{"compound": "hexagonal Ti(10-11) deposited on tetragonal Mn3Ga(112)", "method": "r2SCAN+rVV10", "shortest film–substrate distance [Å]": 2.41}
{"compound": "hexagonal Zr(10-10) deposited on orthorhombic Zn2SnO4(101) [spinel (111)]", "method": "r2SCAN+rVV10", "shortest film–substrate distance [Å]": 2.14, "potential step due to the interface dipole [eV]": -0.19}
{"compound": "cubic TaN(100)/orthorhombic Ca2Si(100) Schottky contact", "method": "r2SCAN+rVV10 with HSE06 band edges", "remark": "this method failed a lab check: a barrier's change between two metals on one substrate", "n-type barrier height [eV]": 0.48, "p-type barrier height [eV]": 0.20}
{"compound": "CaZrO3/BiScO3 on CaZrO3(001)", "method": "a dielectric-dependent hybrid with spin–orbit coupling", "valence-band edge of CaZrO3 above that of BiScO3 [eV]": -1.318, "computed Eg(CaZrO3) [eV]": 6.155, "computed Eg(BiScO3) [eV]": 3.502}
{"compound": "NbS2/PbI2 monolayer", "method": "r2SCAN+rVV10 with HSE06 band edges", "remark": "this method failed a lab check: a barrier's change between two contacts, against spectra", "p-type barrier height [eV]": 0.675}
{"compound": "monolayer InSe on In(001)", "method": "r2SCAN+rVV10 with HSE06 band edges", "remark": "this method failed a lab check: a barrier's change between two contacts, against spectra", "n-type barrier height [eV]": 0.125, "p-type barrier height [eV]": 2.287}
{"compound": "orthorhombic Sr2Nb2O7(010)/cubic K2PdCl6(110) heterojunction", "method": "r2SCAN+rVV10 with HSE06 band edges", "valence-band edge of Sr2Nb2O7 above that of K2PdCl6 [eV]": 1.15, "conduction-band edge of Sr2Nb2O7 above that of K2PdCl6 [eV]": 3.06}
{"compound": "6H-SiC(0001)/ErAu2 interface", "method": "r²SCAN", "interfacial energy σ [J/m2]": 1.88}